DFT results

formula, symmetry, system, functional, remark, surface energy σ [J m⁻²]
orthorhombic Hf3Pt3GaSn2, Imm2, (101) surface plane, r2SCAN meta-GGA, -, 1.68
TlAgMg24Cd6O32, Cm, (010) surface, r2SCAN meta-GGA, -, 1.37
ScAlO3 perovskite, Pnma, (010) surface, r2SCAN meta-GGA, -, 1.82
monoclinic Eu2B2O5, P21/c, (21-1) surface plane, r2SCAN meta-GGA, perhaps lowered by a distortion, 0.39
cubic HfMo7, Im-3m, (110) surface plane, r2SCAN meta-GGA, -, 2.84
CuGe2P3, Cc, (13-1) surface, r2SCAN meta-GGA, may be polar, 0.92
Ta3Au, R-3m, (11-20) surface, r2SCAN meta-GGA, -, 2.36
monoclinic CaAl2O4, P21/m, (101) surface plane, r2SCAN meta-GGA, -, 1.38
orthorhombic ordered Mg0.25Zn0.75O, Pmn21, (100) surface plane, r2SCAN meta-GGA, -, 1.27
tetragonal La2Zn2O2Te2Se, I-4m2, (102) surface plane, r2SCAN meta-GGA, may be polar, 0.67
hexagonal AgNb3S6, P63/mcm, "(0001) surface plane, another cut", r2SCAN meta-GGA, -, 0.36
tetragonal BeGa2GeAs4, I-42m, (110) surface plane, r2SCAN meta-GGA, -, 0.81